{"compound": "amorphous Si3N4 with 4.3 NH2 and 4.3 NH per nm²", "system": "reaction ZrCp(NMe2)3 → ZrC11H23N3* (in which the surface's N-Si bond parts; ZrCp(NMe2)3 = (cyclopentadienyl)tris(dimethylamido)zirconium), 1.16 nm² cell", "method": "r²SCAN+rVV10", "remark": "one patch of a glass that a learned potential made; the slab has a lower form", "d_TS(N–Si) of the bond formed in the reaction [Å]": 2.48, "N–Si separation at the saddle point for the bond that breaks [Å]": 2.35, "lower bound on the imaginary frequency along the reaction coordinate at the transition state [cm^-1]": 237}
{"compound": "otherwise H-saturated 4H-SiC(0001)", "system": "reaction NH3(g) → NH2* + H* (dissociative adsorption) at two neighbouring top atoms (bare Si and bare Si), 0.98 nm² slab cell", "method": "r²SCAN+rVV10", "transition-state interatomic distance of the N–Si bond made in the reaction [Å]": 1.84, "transition-state interatomic distance of the H–Si bond made in the reaction [Å]": 1.98, "R(N-H) in the transition-state geometry, bond broken [Å]": 1.26, "ν_i(TS), lower bound [cm^-1]": 1005}